Calculated properties

compound & space group & case & functional & remark & formation energy [eV] \\
\hline
Pd-Au-Sn compound Pd2AuSn & P4/mmm, no. 123 & neutral Au on the Pd site, 32-atom simulation cell, with respect to the elemental phases & HSE06 & doubtful: it includes the strain energy of another functional's geometry & 1.00 \\
Li3Tl2Br5 & C2/m & neutral Br vacancy (site 3 of 3), 30-atom cell, from the pure elements & PBEsol & - & 3.30 \\
AgSAsO & P21, no. 4 & neutral Ag vacancy defect (site 2 of 2), 32-atom simulation cell, with respect to the elemental phases & rVV10 & doubtful: it includes the strain energy of another functional's geometry & 0.67 \\
RhPt2Zn4 & I4/mmm & neutral Rh vacancy, 28-atom cell, from the pure elements & PET-OMat-S (machine-learned potential) & doubtful: it relaxed to a cell whose proportions differ from the given one's by over 8% & 1.19 \\
BaPd4BiP2 (barium palladium bismuth phosphide) & P4/mmm, no. 123 & neutral P vacancy defect, 32-atom simulation cell, with respect to the elemental phases & PET-OMat-S (machine-learned potential) & - & 1.53 \\
In2BiTe (indium bismuth telluride) & R-3m, no. 166 & neutral native Bi interstitial, 28-atom simulation cell, with respect to the elemental phases & PET-OMAD-S (machine-learned potential) & - & 0.97 \\
TaVPt6 & P4/mmm & neutral Pt-on-Ta antisite, 32-atom cell, from the pure elements & MACE-MPA-0 (machine-learned potential) & - & 1.52 \\
Ti5Ge2Sb & I4/mcm, no. 140 & neutral Ge vacancy defect, 32-atom simulation cell, with respect to the elemental phases & PBEsol & doubtful: it relaxed to a cell whose proportions differ from the given one's by over 8% & 3.42 \\
BiInSb6Te12 & P1 & neutral Te vacancy (site 1 of 12), 40-atom cell, from the pure elements & PET-OMAD-S+D3(BJ) (machine-learned potential) & - & 1.46 \\
NbRu5NiAl5 & I-4m2 & neutral N interstitial, 24-atom cell, from the pure elements & vdW-DF-cx & doubtful: it includes the strain energy of another functional's geometry & 1.05 \\
NaTbS2 (sodium terbium sulfide) & R-3m, no. 166 & neutral Tb vacancy defect, 28-atom simulation cell, with respect to the elemental phases & PET-OMat-S (machine-learned potential) & - & 9.44 \\
MoGaO4 & I41md & neutral Ga-on-Mo antisite, 36-atom cell, from the pure elements & r2SCAN+D3(BJ) & doubtful: it includes the strain energy of another functional's geometry & 1.13 \\
Sn5Ge10Si & P3m1 & neutral Ge vacancy (site 8 of 10), 48-atom cell, from the pure elements & PET-OMat-S (machine-learned potential) & - & 1.27 \\
Sc3Rh4Ga & R-3m & neutral Ga-on-Sc antisite (14-fold site), 32-atom cell, from the pure elements & SevenNet-l3i5 (machine-learned potential) & - & 0.77 \\
Heusler TiCu2In & Fm-3m & neutral In vacancy, 32-atom cell, from the pure elements & PBEsol & - & 2.01 \\
Sc-Hf-Mn-Bi compound Sc3Hf3MnBi2 & P-62m, no. 189 & neutral Hf vacancy defect, 27-atom simulation cell, with respect to the elemental phases & PBEsol & - & 2.00 \\
YB (yttrium boride) & R-3m, no. 166 & neutral Y vacancy defect, 28-site supercell, μ_B at the B-rich limit & r²SCAN & - & 1.72 \\
V2W3CN4 & P3m1, no. 156 & neutral N vacancy defect (site 4 of 4), 40-atom simulation cell, with respect to the elemental phases & HSE06 & doubtful: it includes the strain energy of another functional's geometry & 1.02 \\
WMn2Si & P4/mmm & neutral Si vacancy, 32-atom cell, from the pure elements & PBEsol & doubtful & 4.34 \\
Ba2ScHfO6 (barium scandium hafnium oxide) & Fm-3m, no. 225 & neutral O vacancy defect, 30-atom simulation cell, with respect to the elemental phases & r²SCAN & - & 0.43 \\
U-Ru-Sn compound URuSn & P31m, no. 157 & neutral Ru vacancy defect (next to 6 Sn and 3 U), 27-atom simulation cell, with respect to the elemental phases & PET-OMat-S (machine-learned potential) & - & 0.95 \\
Ba3AlSn2O9 (barium aluminum tin oxide) & P-3m1, no. 164 & neutral O vacancy defect (next to 2 Sn), 30-atom simulation cell, with respect to the elemental phases & r2SCAN+rVV10 & - & 1.25 \\
Ir-Co compound Ir3Co & Pmmm, no. 47 & neutral Ir vacancy defect (next to 4 Co and 8 Ir), 32-site supercell, μ_Ir at the Ir-rich limit & N12 & doubtful: it includes the strain energy of another functional's geometry & 2.57 \\
InGa2TeSe2 & P3m1, no. 156 & neutral Ga vacancy defect (next to 1 In and 3 Se), 48-atom simulation cell, with respect to the elemental phases & r2SCAN+D4 & doubtful: it includes the strain energy of another functional's geometry & 2.36 \\